Formula, Case, Functional, Remark, Result
4H-SiC (P63mc) doped with antimony to 3.0×10²¹ cm⁻³ (6.25% of the carbon sites), "periodically repeated neutral dopants, h site coordinated by 4 Si, r2SCAN lattice constants of the pristine host, site symmetry 3m, no SOC", r²SCAN, "not checked against measurements; another form is close in energy, and other methods may prefer it; the conduction band edge is ill-defined", shift on doping of the lowest level into which the conduction band edge splits (majority spin) -2.682 eV; spectral weight of the lowest level into which the conduction band edge splits (majority spin) 7 %; shift on doping of the second-lowest level into which the conduction band edge splits (majority spin) -0.347 eV; spectral weight of the second-lowest level into which the conduction band edge splits (majority spin) 15 %; shift on doping of the third-lowest level into which the conduction band edge splits (majority spin) 0.094 eV; spectral weight of the third-lowest level into which the conduction band edge splits (majority spin) 34 %
"Sn-substituted ZnO (P63mc, Zn-site dopant fraction 6.25%, dopant concentration 2.6×10²¹ cm⁻³)", "neutral dopants in a periodic supercell, undoped r2SCAN lattice parameters, without SOC", HSE06 on r²SCAN geometries, not checked against measurements; the conduction band edge is ill-defined, shift on doping of the lowest level into which the conduction band edge splits -1.546 eV; spectral weight of the lowest level into which the conduction band edge splits 59 %; shift on doping of the second-lowest level into which the conduction band edge splits 1.251 eV; spectral weight of the second-lowest level into which the conduction band edge splits 37 %
4H-SiC (P63mc) with In on 2.78% of the Si sites (1.3×10²¹ cm⁻³), "periodic array of neutral dopants, site beside 4 C (hexagonal), at the undoped r2SCAN lattice, site symmetry 3m, no spin-orbit coupling", r²SCAN, "not checked against measurements; another form is close in energy, and other methods may prefer it; its carriers are neither clearly free nor bound", shift on doping of the lowest level into which the conduction band edge splits (minority spin) 0.054 eV; spectral weight of the lowest level into which the conduction band edge splits (minority spin) 80 %; shift on doping of the second-lowest level into which the conduction band edge splits (minority spin) 0.271 eV; spectral weight of the second-lowest level into which the conduction band edge splits (minority spin) 17 %
Se-site-doped 2H-MoSe2 (P63/mmc) with an atomic ratio Br/(Se + Br) of 1.56% (5.0×10²⁰ cm⁻³), "layered bulk crystal, periodic neutral dopants, pristine r2SCAN+rVV10 cell, no SOC", LAK on r²SCAN+rVV10 geometries, not checked against measurements, shift on doping of the lowest level into which the conduction band edge splits -0.086 eV; spectral weight of the lowest level into which the conduction band edge splits 55 %; shift on doping of the second-lowest level into which the conduction band edge splits -0.017 eV; spectral weight of the second-lowest level into which the conduction band edge splits 35 %
carbon-doped germanium (Fd-3m) with a substitutional dopant concentration of 8.1×10²⁰ cm⁻³ (1.85 at.%), "periodic charge-neutral doping, pristine r2SCAN lattice constants, SOC not included, using the L-valley conduction band edge", LAK on r²SCAN geometries, not checked against measurements; the doped cell is a semimetal, shift on doping of the lowest level into which the conduction band edge splits -0.260 eV; spectral weight of the lowest level into which the conduction band edge splits 68 %; shift on doping of the second-lowest level into which the conduction band edge splits 0.368 eV; spectral weight of the second-lowest level into which the conduction band edge splits 30 %
heavily bismuth-doped 3C-SiC (F-43m) with 0.926% carbon-site substitution (4.5×10²⁰ cm⁻³), "neutral dopants in a periodic supercell, undoped r2SCAN lattice parameters, without SOC", r²SCAN, not checked against measurements, shift on doping of the lowest level into which the conduction band edge splits -0.228 eV; spectral weight of the lowest level into which the conduction band edge splits 32 %; shift on doping of the second-lowest level into which the conduction band edge splits 0.030 eV; spectral weight of the second-lowest level into which the conduction band edge splits 66 %
F-43m phase of SiGe with N-for-Ge substitution at 6.25% of the Ge positions (doping level 1.5×10²¹ cm⁻³), "ordered alloy phase, neutral dopant superlattice, r2SCAN cell parameters of the undoped host, 3m symmetry at the dopant, SOC excluded", LAK on r²SCAN geometries, "not checked against measurements; another form is close in energy, and other methods may prefer it", shift on doping of the lowest level into which the conduction band edge splits (minority spin) -0.192 eV; spectral weight of the lowest level into which the conduction band edge splits (minority spin) 51 %; shift on doping of the second-lowest level into which the conduction band edge splits (minority spin) 0.212 eV; spectral weight of the second-lowest level into which the conduction band edge splits (minority spin) 31 %
4H-SiC (P63mc) doped with tellurium to 3.0×10²¹ cm⁻³ (6.25% of the silicon sites), "neutral dopants periodically arranged on quasi-cubic sites (4 C neighbors, C_s symmetry), undoped lattice constants from r2SCAN, SOC omitted", LAK on r²SCAN geometries, not checked against measurements; its carriers are neither clearly free nor bound; the conduction band edge is ill-defined, shift on doping of the lowest level into which the conduction band edge splits -1.776 eV; spectral weight of the lowest level into which the conduction band edge splits 14 %; shift on doping of the second-lowest level into which the conduction band edge splits -0.223 eV; spectral weight of the second-lowest level into which the conduction band edge splits 32 %; shift on doping of the third-lowest level into which the conduction band edge splits -0.078 eV; spectral weight of the third-lowest level into which the conduction band edge splits 17 %
Ge (Fd-3m) with P on 3.12% of the Ge sites (1.4×10²¹ cm⁻³), "periodic array of neutral dopants, at the undoped r2SCAN lattice, no spin-orbit coupling, conduction band edge taken at L", TASK on r²SCAN geometries, not checked against measurements, shift on doping of the lowest level into which the conduction band edge splits -0.365 eV; spectral weight of the lowest level into which the conduction band edge splits 24 %; shift on doping of the second-lowest level into which the conduction band edge splits -0.125 eV; spectral weight of the second-lowest level into which the conduction band edge splits 71 %
"Nb-doped SnO2 (P42/mnm, 4.17% of Sn sites substituted, 1.1×10²¹ cm⁻³)", "neutral dopants in a periodic supercell, undoped r2SCAN lattice parameters, without SOC", HSE06 on r²SCAN geometries, not checked against measurements; the conduction band edge is ill-defined, shift on doping of the lowest level into which the conduction band edge splits (majority spin) 0.069 eV; spectral weight of the lowest level into which the conduction band edge splits (majority spin) 40 %; shift on doping of the second-lowest level into which the conduction band edge splits (majority spin) 0.224 eV; spectral weight of the second-lowest level into which the conduction band edge splits (majority spin) 55 %
GaN (P63mc) with S on 6.25% of the N sites (2.7×10²¹ cm⁻³), "periodic array of neutral dopants, at the undoped r2SCAN lattice, no spin-orbit coupling", LAK on r²SCAN geometries, not checked against measurements; its carriers are neither clearly free nor bound; the conduction band edge is ill-defined, shift on doping of the lowest level into which the conduction band edge splits -0.336 eV; spectral weight of the lowest level into which the conduction band edge splits 74 %; shift on doping of the second-lowest level into which the conduction band edge splits 1.133 eV; spectral weight of the second-lowest level into which the conduction band edge splits 19 %
"As-doped 4H-SiC (P6₃mc, 1.56% of Si sites substituted, 7.6×10²⁰ cm⁻³)", "ordered neutral k-site dopants, 4 C neighbors, undoped-host lattice (r2SCAN), site sym. 3m, w/o SOC", LAK on r²SCAN geometries, "not checked against measurements; another form is close in energy, and other methods may prefer it", shift on doping of the lowest level into which the conduction band edge splits -0.112 eV; spectral weight of the lowest level into which the conduction band edge splits 25 %; shift on doping of the second-lowest level into which the conduction band edge splits -0.045 eV; spectral weight of the second-lowest level into which the conduction band edge splits 72 %
3C-SiC (F-43m) with In on 0.926% of the C sites (4.5×10²⁰ cm⁻³), "periodic array of neutral dopants, at the undoped r2SCAN lattice, no spin-orbit coupling", r²SCAN, not checked against measurements, shift on doping of the lowest level into which the conduction band edge splits (minority spin) -0.062 eV; spectral weight of the lowest level into which the conduction band edge splits (minority spin) 32 %; shift on doping of the second-lowest level into which the conduction band edge splits (minority spin) 0.048 eV; spectral weight of the second-lowest level into which the conduction band edge splits (minority spin) 66 %
4H-SiC (P63mc) doped with nitrogen to 3.0×10²¹ cm⁻³ (6.25% of the silicon sites), "neutral dopants periodically arranged on quasi-cubic sites (4 C neighbors, C_s symmetry), undoped lattice constants from r2SCAN, SOC omitted", HSE06 on r²SCAN geometries, "not checked against measurements; another form is close in energy, and other methods may prefer it", shift on doping of the lowest level into which the conduction band edge splits (minority spin) 0.043 eV; spectral weight of the lowest level into which the conduction band edge splits (minority spin) 28 %; shift on doping of the second-lowest level into which the conduction band edge splits (minority spin) 0.157 eV; spectral weight of the second-lowest level into which the conduction band edge splits (minority spin) 25 %; shift on doping of the third-lowest level into which the conduction band edge splits (minority spin) 0.250 eV; spectral weight of the third-lowest level into which the conduction band edge splits (minority spin) 27 %
"Bi-doped 4H-SiC (P6₃mc, 1.56% of Si sites substituted, 7.6×10²⁰ cm⁻³)", "ordered neutral k-site dopants, 4 C neighbors, undoped-host lattice (r2SCAN), site sym. 3m, w/o SOC", TASK on r²SCAN geometries, "not checked against measurements; another form is close in energy, and other methods may prefer it", shift on doping of the lowest level into which the conduction band edge splits -0.564 eV; spectral weight of the lowest level into which the conduction band edge splits 10 %; shift on doping of the second-lowest level into which the conduction band edge splits -0.045 eV; spectral weight of the second-lowest level into which the conduction band edge splits 66 %; shift on doping of the third-lowest level into which the conduction band edge splits 0.087 eV; spectral weight of the third-lowest level into which the conduction band edge splits 19 %
diamond (Fd-3m) with N on 0.781% of the C sites (1.4×10²¹ cm⁻³), "periodic array of neutral dopants, at the undoped r2SCAN lattice, site symmetry 3m, no spin-orbit coupling", HSE06 on r²SCAN geometries, not checked against measurements, shift on doping of the lowest level into which the conduction band edge splits (minority spin) -0.372 eV; spectral weight of the lowest level into which the conduction band edge splits (minority spin) 27 %; shift on doping of the second-lowest level into which the conduction band edge splits (minority spin) -0.045 eV; spectral weight of the second-lowest level into which the conduction band edge splits (minority spin) 50 %; shift on doping of the third-lowest level into which the conduction band edge splits (minority spin) 0.391 eV; spectral weight of the third-lowest level into which the conduction band edge splits (minority spin) 21 %
2H-phase MoSe2 (P63/mmc) with 12.5% substitution of V for Mo (dopant density 2.0×10²¹ cm⁻³), "layered bulk crystal, periodic neutral dopants, pristine r2SCAN+rVV10 cell, no SOC", HSE06 on r²SCAN+rVV10 geometries, not checked against measurements; its carriers are neither clearly free nor bound, shift on doping of the lowest level into which the conduction band edge splits (minority spin) 0.082 eV; spectral weight of the lowest level into which the conduction band edge splits (minority spin) 64 %; shift on doping of the second-lowest level into which the conduction band edge splits (minority spin) 0.143 eV; spectral weight of the second-lowest level into which the conduction band edge splits (minority spin) 8 %; shift on doping of the third-lowest level into which the conduction band edge splits (minority spin) 0.282 eV; spectral weight of the third-lowest level into which the conduction band edge splits (minority spin) 18 %
crystalline InGaZnO4 (R3m) at a substitutional W doping level of 3.1×10²¹/cm³ (Ga-site fraction 25%), "gallium and zinc occupying different crystal layers, neutral dopant superlattice, r2SCAN cell parameters of the undoped host, site symmetry m (C_s), SOC excluded", TASK on r²SCAN geometries, "not checked against measurements; another form is close in energy, and other methods may prefer it; dopant states pin the Fermi level, so the carrier count is an estimate", shift on doping of the lowest level into which the conduction band edge splits (majority spin) -0.631 eV; spectral weight of the lowest level into which the conduction band edge splits (majority spin) 56 %; shift on doping of the second-lowest level into which the conduction band edge splits (majority spin) 0.494 eV; spectral weight of the second-lowest level into which the conduction band edge splits (majority spin) 11 %; shift on doping of the third-lowest level into which the conduction band edge splits (majority spin) 0.841 eV; spectral weight of the third-lowest level into which the conduction band edge splits (majority spin) 28 %
"N-substituted SiGe (F-43m, 1.56% N occupancy on the Si site, 3.7×10²⁰ cm⁻³)", "ordered alloy, periodically repeated neutral dopants, lattice constants fixed at the undoped r2SCAN values, no SOC", LAK on r²SCAN geometries, not checked against measurements, shift on doping of the lowest level into which the conduction band edge splits 0.020 eV; spectral weight of the lowest level into which the conduction band edge splits 83 %; shift on doping of the second-lowest level into which the conduction band edge splits 0.118 eV; spectral weight of the second-lowest level into which the conduction band edge splits 11 %
3C-SiC (space group F-43m) doped with 1.5×10²¹ cm⁻³ Ge occupying 3.12% of the C sites, "neutral dopants in a periodic supercell, undoped r2SCAN lattice parameters, without SOC", HSE06 on r²SCAN geometries, not checked against measurements, shift on doping of the lowest level into which the conduction band edge splits -0.207 eV; spectral weight of the lowest level into which the conduction band edge splits 32 %; shift on doping of the second-lowest level into which the conduction band edge splits 0.060 eV; spectral weight of the second-lowest level into which the conduction band edge splits 66 %
"Bi-doped SnO2 (P42/mnm, 4.17% of Sn sites substituted, 1.1×10²¹ cm⁻³)", "neutral dopants in a periodic supercell, undoped r2SCAN lattice parameters, without SOC", r²SCAN, not checked against measurements; its carriers are neither clearly free nor bound; the conduction band edge is ill-defined, shift on doping of the lowest level into which the conduction band edge splits (majority spin) -0.813 eV; spectral weight of the lowest level into which the conduction band edge splits (majority spin) 57 %; shift on doping of the second-lowest level into which the conduction band edge splits (majority spin) 0.772 eV; spectral weight of the second-lowest level into which the conduction band edge splits (majority spin) 42 %
β-Ga2O3 (space group C2/m) doped with 3.2×10²¹ cm⁻³ Ta (8.33% substitution on the Ga sublattice), "neutral dopant in a periodic supercell, site coordinated by 6 O, undoped r2SCAN lattice parameters, without SOC", r²SCAN, "not checked against measurements; dopant states pin the Fermi level, so the carrier count is an estimate", shift on doping of the lowest level into which the conduction band edge splits (majority spin) -0.010 eV; spectral weight of the lowest level into which the conduction band edge splits (majority spin) 84 %; shift on doping of the second-lowest level into which the conduction band edge splits (majority spin) 0.567 eV; spectral weight of the second-lowest level into which the conduction band edge splits (majority spin) 12 %
Si3Ge (P-4m2) with Te on 6.25% of the Ge sites (7.5×10²⁰ cm⁻³), "ordered alloy, periodic array of neutral dopants, at the undoped r2SCAN lattice, no spin-orbit coupling", LAK on r²SCAN geometries, not checked against measurements, shift on doping of the lowest level into which the conduction band edge splits -0.348 eV; spectral weight of the lowest level into which the conduction band edge splits 78 %; shift on doping of the second-lowest level into which the conduction band edge splits 0.221 eV; spectral weight of the second-lowest level into which the conduction band edge splits 17 %